Within r2SCAN meta-GGA, W3Nb on amorphous HfO2 (remark: a learned potential made the glass) is found to have a work function of the separated electrode of 3.90 eV and an unrelaxed W_sep of 2.97 J/m^2.